First-principles data

Q: What does RPBE + dilute-defect thermodynamics give for Al3V [I4/mmm, tetragonal] (0.2 at.% excess V, D022 structure) (remark: the same calculation in r2SCAN missed its lab check on diffusion in compounds; uses lower magnetic states in which it wasn't relaxed)?
A: The effective activation energy at 300 °C of diffusion by the V vacancy, formation plus migration (in the basal plane) is 5.51 eV, the effective activation energy at 300 °C of diffusion by the Al antisite-vacancy pair, formation plus migration (in the basal plane) is 8.48 eV and the effective activation energy at 300 °C of diffusion by the V antisite-vacancy pair, formation plus migration (in the basal plane) is 2.15 eV.

Task: estimate the r2SCAN + dilute-defect thermodynamics result for VSi2 [P6222, hexagonal] (0.2 at.% excess V) (remark: this method missed its lab check on diffusion in compounds; a lower path may exist; uses lower magnetic states in which it wasn't relaxed).
Answer: effective activation energy at 300 °C of diffusion by the V vacancy, formation plus migration (along c) 8.23 eV and effective activation energy at 300 °C of diffusion by the Si antisite-vacancy pair, formation plus migration (along c) 13.28 eV